Calculated properties

Cu3Te2O6F2 in C2/m, monoclinic | r2SCAN+U+rVV10 | 2p-projected electron count per O site in the occupied bands: 5.1 | occupied O 2p band centre relative to the VBM: -3.13 eV | 2p-projected electron count per F site in the occupied bands: 5.7 | occupied F 2p band centre relative to the VBM: -2.90 eV
C9H14CuF3O3S in P-1, triclinic | r2SCAN+rVV10 | 3d-projected electron count per Cu site in the occupied bands: 9.6 | occupied Cu 3d band centre relative to the VBM: -0.59 eV | 1s-projected electron count per H site in the occupied bands: 0.7 | occupied H 1s band centre relative to the VBM: -4.75 eV | 2p-projected electron count per C site in the occupied bands: 2.9 | occupied C 2p band centre relative to the VBM: -4.58 eV
gadolinium cobalt germanide Gd2Co3Ge5 in C2/c, monoclinic | DFT (r2SCAN) | 4s-projected electron count per Ge site in the occupied bands: 1.4 | mean energy of the filled germanium 4s states measured from the Fermi level: -9.07 eV | 4p-projected electron count per Ge site in the occupied bands: 2.8 | mean energy of the filled germanium 4p states measured from the Fermi level: -3.64 eV
Sc2SbSe in R-3m | DFT (r2SCAN) | 3d-projected electron count per Sc site in the occupied bands: 1.9 | mean energy of the filled scandium 3d states measured from the Fermi level: -2.96 eV | 5s-projected electron count per Sb site in the occupied bands: 1.6 | mean energy of the filled antimony 5s states measured from the Fermi level: -10.01 eV | 5p-projected electron count per Sb site in the occupied bands: 4.0 | mean energy of the filled antimony 5p states measured from the Fermi level: -3.05 eV
Fe2RuIr9 intermetallic in P4/mmm, tetragonal | DFT (r2SCAN) | 3d-projected electron count per Fe site in the occupied bands: 6.5 | mean energy of the filled iron 3d states measured from the Fermi level: -3.58 eV | 4d-projected electron count per Ru site in the occupied bands: 7.2 | mean energy of the filled ruthenium 4d states measured from the Fermi level: -3.54 eV | 5d-projected electron count per Ir site in the occupied bands: 7.9 | mean energy of the filled iridium 5d states measured from the Fermi level: -3.65 eV
LaIrSn3 intermetallic in Pmn2_1, orthorhombic | DFT (r2SCAN) | 5d-projected electron count per La site in the occupied bands: 2.2 | mean energy of the filled lanthanum 5d states measured from the Fermi level: -2.43 eV | 4f-projected electron count per La site in the occupied bands: 0.2 | mean energy of the filled lanthanum 4f states measured from the Fermi level: -1.36 eV | 5d-projected electron count per Ir site in the occupied bands: 8.2 | mean energy of the filled iridium 5d states measured from the Fermi level: -2.70 eV
rubidium potassium telluride RbKTe in Pnma, orthorhombic | r2SCAN+rVV10 | 5p-projected electron count per Te site in the occupied bands: 5.4 | occupied Te 5p band centre relative to the VBM: -0.41 eV
lithium protactinium plutonium chloride Li2PaPuCl8 in P-1, triclinic | r2SCAN+U | 6d-projected electron count per Pa site in the occupied bands: 1.5 | mean energy of the filled protactinium 6d states measured from the Fermi level: -5.82 eV | 5f-projected electron count per Pa site in the occupied bands: 1.9 | mean energy of the filled protactinium 5f states measured from the Fermi level: -1.63 eV | 6d-projected electron count per Pu site in the occupied bands: 1.1 | 5f-projected electron count per Pu site in the occupied bands: 5.7
LiAgPuCl6 in P-31c | r2SCAN+U | 4d-projected electron count per Ag site in the occupied bands: 9.9 | occupied Ag 4d band centre relative to the VBM: -1.41 eV | 6d-projected electron count per Pu site in the occupied bands: 2.2 | 5f-projected electron count per Pu site in the occupied bands: 4.8 | occupied Pu 5f band centre relative to the VBM: -2.06 eV | 3p-projected electron count per Cl site in the occupied bands: 5.4
potassium lithium gold arsenide KLi2Au2As2 in R-3m, rhombohedral | DFT (r2SCAN) | 3p-projected electron count per K site in the occupied bands: 6.0 | mean energy of the filled potassium 3p states measured from the Fermi level: -14.14 eV | 5d-projected electron count per Au site in the occupied bands: 9.7 | mean energy of the filled gold 5d states measured from the Fermi level: -4.33 eV | 4s-projected electron count per As site in the occupied bands: 1.7 | mean energy of the filled arsenic 4s states measured from the Fermi level: -10.58 eV
Ba3Sr2Mg2Au4 in P-3m1 | r2SCAN+rVV10 | 5p-projected electron count per Ba site in the occupied bands: 6.0 | mean energy of the filled barium 5p states measured from the Fermi level: -14.15 eV | 5d-projected electron count per Au site in the occupied bands: 9.9 | mean energy of the filled gold 5d states measured from the Fermi level: -4.82 eV
ZnInGaTe3S in P1 | r2SCAN+rVV10 | 3p-projected electron count per S site in the occupied bands: 4.8 | occupied S 3p band centre relative to the VBM: -3.05 eV
Sc6NiRu2 intermetallic in Fmmm, orthorhombic | DFT (r2SCAN) | 3d-projected electron count per Sc site in the occupied bands: 1.8 | mean energy of the filled scandium 3d states measured from the Fermi level: -1.85 eV | 3d-projected electron count per Ni site in the occupied bands: 8.8 | mean energy of the filled nickel 3d states measured from the Fermi level: -2.56 eV | 4d-projected electron count per Ru site in the occupied bands: 7.5 | mean energy of the filled ruthenium 4d states measured from the Fermi level: -2.49 eV
niobium manganese zinc carbide Nb2Mn4Zn3C3 in C2/c, monoclinic | DFT (r2SCAN) | 4d-projected electron count per Nb site in the occupied bands: 4.3 | mean energy of the filled niobium 4d states measured from the Fermi level: -2.92 eV | 3d-projected electron count per Mn site in the occupied bands: 5.7 | mean energy of the filled manganese 3d states measured from the Fermi level: -2.79 eV | 3d-projected electron count per Zn site in the occupied bands: 9.9 | mean energy of the filled zinc 3d states measured from the Fermi level: -7.35 eV
C10H8Cu2N8 in P21/c | r2SCAN+rVV10 | 3d-projected electron count per Cu site in the occupied bands: 9.7 | occupied Cu 3d band centre relative to the VBM: -1.16 eV | 2p-projected electron count per C site in the occupied bands: 2.6 | occupied C 2p band centre relative to the VBM: -6.29 eV | 2p-projected electron count per N site in the occupied bands: 3.3 | occupied N 2p band centre relative to the VBM: -6.03 eV
cesium zinc indium fluoride CsZn2In2F7 in R32, rhombohedral | DFT (r2SCAN) | 5p-projected electron count per In site in the occupied bands: 0.7 | occupied In 5p band centre relative to the VBM: -3.47 eV | 2p-projected electron count per F site in the occupied bands: 5.7 | occupied F 2p band centre relative to the VBM: -5.32 eV
C32H24Cl2Cu2N4O6 in P-1, triclinic | r2SCAN+rVV10 | 2p-projected electron count per N site in the occupied bands: 3.6 | occupied N 2p band centre relative to the VBM: -5.28 eV | 1s-projected electron count per H site in the occupied bands: 0.6 | occupied H 1s band centre relative to the VBM: -6.23 eV | 3d-projected electron count per Cu site in the occupied bands: 9.3 | occupied Cu 3d band centre relative to the VBM: -2.10 eV
rubidium sodium thallium antimonide RbNaTlSb in R3m, rhombohedral | r2SCAN+rVV10 | 4p-projected electron count per Rb site in the occupied bands: 6.0 | occupied Rb 4p band centre relative to the VBM: -12.04 eV | 6s-projected electron count per Tl site in the occupied bands: 1.8 | occupied Tl 6s band centre relative to the VBM: -5.86 eV | 6p-projected electron count per Tl site in the occupied bands: 1.6 | 5s-projected electron count per Sb site in the occupied bands: 1.7
C14H15BrO4S in P-1, triclinic | r2SCAN+rVV10 | 3p-projected electron count per S site in the occupied bands: 2.8 | occupied S 3p band centre relative to the VBM: -4.84 eV | 4p-projected electron count per Br site in the occupied bands: 5.0 | occupied Br 4p band centre relative to the VBM: -2.36 eV
barium ruthenium oxide Ba2Ru3O8 in C2/m, monoclinic | DFT (r2SCAN) | 5p-projected electron count per Ba site in the occupied bands: 5.9 | occupied Ba 5p band centre relative to the VBM: -12.20 eV | 4d-projected electron count per Ru site in the occupied bands: 5.9 | occupied Ru 4d band centre relative to the VBM: -3.43 eV | 2p-projected electron count per O site in the occupied bands: 4.9 | occupied O 2p band centre relative to the VBM: -4.22 eV
yttrium scandium gold silicide YSc2Au4Si4 in Immm, orthorhombic | DFT (r2SCAN) | 4d-projected electron count per Y site in the occupied bands: 2.3 | mean energy of the filled yttrium 4d states measured from the Fermi level: -2.79 eV | 3d-projected electron count per Sc site in the occupied bands: 1.9 | mean energy of the filled scandium 3d states measured from the Fermi level: -2.55 eV | 5d-projected electron count per Au site in the occupied bands: 9.6 | mean energy of the filled gold 5d states measured from the Fermi level: -5.97 eV
vanadium tin silicide V6SnSi in Pm-3, cubic | DFT (r2SCAN) | 3d-projected electron count per V site in the occupied bands: 4.0 | mean energy of the filled vanadium 3d states measured from the Fermi level: -1.44 eV | 5s-projected electron count per Sn site in the occupied bands: 1.3 | mean energy of the filled tin 5s states measured from the Fermi level: -8.67 eV | 5p-projected electron count per Sn site in the occupied bands: 3.2 | mean energy of the filled tin 5p states measured from the Fermi level: -3.45 eV
lanthanum chromium carbide La2CrC2 in P4_2/mnm, tetragonal | DFT (r2SCAN) | 5d-projected electron count per La site in the occupied bands: 2.2 | 4f-projected electron count per La site in the occupied bands: 0.2 | mean energy of the filled lanthanum 4f states measured from the Fermi level: -1.95 eV | 3d-projected electron count per Cr site in the occupied bands: 4.9 | mean energy of the filled chromium 3d states measured from the Fermi level: -2.48 eV | 2p-projected electron count per C site in the occupied bands: 3.1
cubic Cu3B7O13Cl | r2SCAN+U | 3d-projected electron count per Cu site in the occupied bands: 9.2 | occupied Cu 3d band centre relative to the VBM: -3.65 eV | 2p-projected electron count per B site in the occupied bands: 1.0 | occupied B 2p band centre relative to the VBM: -6.27 eV | 2p-projected electron count per O site in the occupied bands: 4.9 | occupied O 2p band centre relative to the VBM: -4.15 eV
CaAu2Al2 intermetallic in P4/nmm, tetragonal | DFT (r2SCAN) | 5d-projected electron count per Au site in the occupied bands: 9.6 | mean energy of the filled gold 5d states measured from the Fermi level: -5.49 eV | 3p-projected electron count per Al site in the occupied bands: 2.6 | mean energy of the filled aluminum 3p states measured from the Fermi level: -3.19 eV
C7H5Cl3O in P2_1/c, monoclinic | r2SCAN+rVV10 | 2p-projected electron count per C site in the occupied bands: 2.7 | occupied C 2p band centre relative to the VBM: -4.91 eV | 1s-projected electron count per H site in the occupied bands: 0.7 | occupied H 1s band centre relative to the VBM: -5.59 eV | 2p-projected electron count per O site in the occupied bands: 4.4 | occupied O 2p band centre relative to the VBM: -3.86 eV
Ba3CeCr2O9 in C2 | r2SCAN+U | 3d-projected electron count per Cr site in the occupied bands: 4.0 | occupied Cr 3d band centre relative to the VBM: -2.97 eV | 2p-projected electron count per O site in the occupied bands: 5.0 | occupied O 2p band centre relative to the VBM: -2.37 eV
YSc2In intermetallic in I-4m2, tetragonal | DFT (r2SCAN) | 5p-projected electron count per In site in the occupied bands: 2.7 | mean energy of the filled indium 5p states measured from the Fermi level: -1.82 eV
CsCoC4O4 in I-4 | DFT (r2SCAN) | 2p-projected electron count per O site in the occupied bands: 4.5 | occupied O 2p band centre relative to the VBM: -6.19 eV
Sc4AsTeSe2 in P2/m, monoclinic | DFT (r2SCAN) | 5s-projected electron count per Te site in the occupied bands: 1.7 | mean energy of the filled tellurium 5s states measured from the Fermi level: -12.82 eV | 5p-projected electron count per Te site in the occupied bands: 4.7 | mean energy of the filled tellurium 5p states measured from the Fermi level: -4.38 eV | 4p-projected electron count per Se site in the occupied bands: 4.8 | mean energy of the filled selenium 4p states measured from the Fermi level: -5.06 eV
yttrium chromium silver carbide Y2CrAgC in P4/mmm, tetragonal | DFT (r2SCAN) | 4d-projected electron count per Y site in the occupied bands: 2.0 | mean energy of the filled yttrium 4d states measured from the Fermi level: -2.04 eV | 3d-projected electron count per Cr site in the occupied bands: 4.9 | mean energy of the filled chromium 3d states measured from the Fermi level: -2.07 eV | 4d-projected electron count per Ag site in the occupied bands: 9.7 | mean energy of the filled silver 4d states measured from the Fermi level: -4.90 eV
rubidium lead plutonium sulfide Rb3Pb2PuS6 in C2/m, monoclinic | r2SCAN+rVV10 | 5f-projected electron count per Pu site in the occupied bands: 5.0 | occupied Pu 5f band centre relative to the VBM: -1.71 eV | 3p-projected electron count per S site in the occupied bands: 4.7 | occupied S 3p band centre relative to the VBM: -2.01 eV